- Na2Zn(SeO4)2·2H2O in P-1, at T = 300 K: r²SCAN frequency at which the normalised accumulated lattice thermal conductivity reaches 50% 57 1/cm, frequency at which the normalised accumulated lattice thermal conductivity reaches 90% 159 1/cm
- AsPO5 in P212121, at T = 300 K: r²SCAN frequency at which the normalised accumulated lattice thermal conductivity reaches 50% 89 1/cm, frequency at which the normalised accumulated lattice thermal conductivity reaches 90% 203 1/cm
- AlSrON in Pca21, at T = 300 K: r²SCAN frequency at which the normalised accumulated lattice thermal conductivity reaches 50% 60 1/cm, frequency at which the normalised accumulated lattice thermal conductivity reaches 90% 446 1/cm
- barium yttrium indium telluride (Ba2YInTe5) in Cmc21, at T = 300 K: r2SCAN+rVV10 frequency at which the normalised accumulated lattice thermal conductivity reaches 50% 30 1/cm, frequency at which the normalised accumulated lattice thermal conductivity reaches 90% 74 1/cm